Simulation summary

crystal; space group; system; theory; remark; workfunction [eV]
In2BiTe3; -; (10-10) film, about 8 Å thick ({211} on the underlying cubic axes); MS2; -; 4.2
PtPdZn2(110) surface; Pmmm; 4.4 Å thin film; PBE; -; 4.7
nickel hydride (NiH); Fm-3m; (001) facet, 9.2 Å thin film; PBE; -; 4.6
Nb2Se3; P21/m; (010) surface, 3.4 Å film; PBE; -; 4.6
Ge4H; -; sheet, with Br for the outermost H; PBE; -; 5.4
CrZnTe2(11-20) surface; R-3m; 7.9 Å thin film; LDA; not the ground state; 4.5
α-nickel(II) sulfide(10-10) surface; -; 9.0 Å thin film; LDA; -; 5.4
In2AsBi; P4mm; ultrathin sheet, layer number N = 1; r2SCAN+D3(BJ); doubtful; 4.3
BaTaS3(10-10) surface; P6_3/mmc; 6.0 Å thin film; PBE; -; 2.9
GeIn2Te4; -; ultrathin sheet; LDA; -; 5.3
ScGa; Pm-3m; (110) surface, 9.5 Å film; LDA; -; 4.0
Co2PtAl; I4/mmm; (100) surface, 9.1 Å film; LDA; -; 5.0